DFT results

We ran TM on substitutional antimony on the selenium site (SbSe) (site 1 of 5) in triclinic HfSSe in P1 (1 in every 10 substituted) (remark: doubtful) and found that its net magnetic moment of the simulation cell (spin only) is 0.336 μB and its largest atomic spin magnetic moment is 0.070 μB.

When the (110) surface of TiWCr2N2 in P4mm (4.1 Å film) is calculated with HSE06, the vacuum work function is 3.97 eV.

We ran r2SCAN on rhombohedral Cr$_{2}$HfN$_{4}$V in R3m (remark: doubtful) and found that its spin polarisation of the electronic states near the Fermi level is 43.43 %.

When a neutral vacant lanthanum site (VLa) (3-fold site) in orthorhombic Ir$_{2}$La$_{5}$Sn in Fmmm (simulation box of 32 atoms) is calculated with optB88-vdW, the near-Fermi-level density of states (DOS, window half-width ≈ 0.4 eV) is 0.950 states/eV per atom.

We ran r2SCAN on the (110) surface of RuNbO4 in I41md (4.8 Å film) and found that its largest atomic spin magnetic moment is 0.696 μB.

We ran r2SCAN on TaPd7 in C2/m and found that its near-Fermi-level density of states (DOS, window half-width ≈ 0.4 eV) is 0.531 states/eV per atom.

We ran PBEsol on a cubic IrMgScZr(110) slab in F-43m (4.7-Å-thick slab) and found that its specific surface energy is 1.29 J/m^2.

We ran LDA on a neutral vacant tellurium site (VTe) (site 5 of 7) in monoclinic HfSeTe$_{7}$Zr$_{3}$ in Pm (simulation box of 24 atoms) and found that its near-Fermi-level density of states (DOS, window half-width ≈ 0.4 eV) is 0.475 states/eV per atom.

We ran HSE06 on monoclinic Pd$_{2}$Pt$_{3}$Te in C2/m (remark: doubtful: the average over energy may be far from the value at the Fermi level itself, and can even change the other way) and found that its near-Fermi-level density of states (DOS, window half-width ≈ 0.4 eV) is 0.541 states/eV per atom.

When substitutional iron on the gallium site (FeGa) in SC16 gallium monoarsenide (1 in every 16 substituted) is calculated with PBEsol+SOC (remark: doubtful: the moment doesn't fit the electron count, so bands are partly filled on this k-mesh), the net magnetic moment of the simulation cell (spin only) is 3.952 μB, the largest atomic spin magnetic moment is 3.046 μB and the maximum absolute local orbital moment is 0.178 μB.

When substitutional yttrium on the calcium site (YCa) in orthorhombic CaO$_{4}$Ti$_{2}$ in Cmcm (1 in every 6 substituted) is calculated with r2SCAN, the cell length a is 3.093 Å, the cell parameter along the b axis is 9.674 Å, the lattice parameter c is 10.03 Å, the mean distance between the dopant and its 6 nearest neighbours is 2.311 Å and the relative change in volume per atom is 0.371 %.

When a neutral Al-on-Ta antisite in TaCuAl6 in P4/mmm (32-atom cell, from the pure elements) is calculated with PBEsol, the formation enthalpy is 0.63 eV.

When the (11-20) surface of CoNi2Zn in R-3m (6.3 Å film) is calculated with r2SCAN, the magnetic moment per atom is 0.76 μB/atom.

We ran PBEsol on substitutional molybdenum on the niobium site (MoNb) in tetragonal FeNb$_{4}$P in P4/mcc (1 in every 16 substituted) and found that its near-Fermi-level density of states (DOS, window half-width ≈ 0.4 eV) is 0.969 states/eV per atom.

We ran r2SCAN on a neutral vacant bromine site (VBr) in triclinic BrF$_{2}$GeTl in P-1 (30-atom simulation cell, with respect to the elemental phases) (remark: doubtful: it includes the strain energy of another functional's geometry) and found that its formation enthalpy is 3.01 eV.

When cubic Sb$_{4}$Se$_{8}$Si in F-43m is calculated with MACE-MPA-0 (machine-learned potential), the formation enthalpy is -0.27 eV atom⁻¹.

We ran HSE06 on a slab cut parallel to the (11-20) plane of ordered Sc$_{2}$In$_{0.5}$Al$_{0.5}$ (thickness ≈ 7 Å, Cd substituted for the outermost Al) (remark: doubtful: this k-mesh is coarse for a metal) and found that its vacuum work function is 3.93 eV.

When substitutional hafnium on the plutonium site (HfPu) in trigonal plutonium(III) hydride (PuH$_{3}$) in P-3m1 (1 in every 12 substituted) is calculated with LDA, the near-Fermi-level density of states (DOS, window half-width ≈ 0.4 eV) is 1.173 states/eV per atom, the spin polarisation of the electronic states near the Fermi level is 8.30 %, the net magnetic moment of the simulation cell (spin only) is 4.532 μB and the largest atomic spin magnetic moment is 3.986 μB.

We ran HLE17 on a monoclinic Ag$_{4}$Au$_{3}$Mg$_{2}$(001) slab in C2/m (8.1-Å-thick slab) and found that its near-Fermi-level density of states (DOS, window half-width ≈ 0.2 eV) is 0.325 states/eV per atom.

We ran r²SCAN+D3(BJ) on FrKCl2 in R-3m (remark: doubtful) and found that its reciprocal of the direction-averaged inverse hole effective mass is 1.561 m₀.

We ran PBEsol on a tetragonal AtPZn$_{2}$(110) slab in I-42d (6.3-Å-thick slab) and found that its specific surface energy is 0.42 J/m^2.

When a tetragonal Cu$_{4}$Ti(100) slab in I4/m (8.7-Å-thick slab) is calculated with HSE06, the near-Fermi-level density of states (DOS, window half-width ≈ 0.2 eV) is 0.417 states/eV per atom.

When tetragonal HfMn$_{8}$Ni$_{7}$ in I4/mmm (near pair) is calculated with r²SCAN+rVV10, the near-Fermi-level density of states (DOS, window half-width ≈ 0.4 eV) is 0.471 states/eV per atom, the spin polarisation of the electronic states near the Fermi level is -25.23 %, the net magnetic moment of the simulation cell (spin only) is 70.33 μB, the largest atomic spin magnetic moment is 3.860 μB and the pair interaction energy (negative = attractive) is -0.426 eV.

When substitutional carbon on the nitrogen site ($\mathrm{C_{N}}$) in tetragonal NPdVZr$_{2}$ in P4/mmm (1 in every 6 substituted) is calculated with PBEsol+DMFT, the max. long-lived d moment (PM state) is 1.160 μB and the largest instantaneous d-electron local moment is 2.101 μB.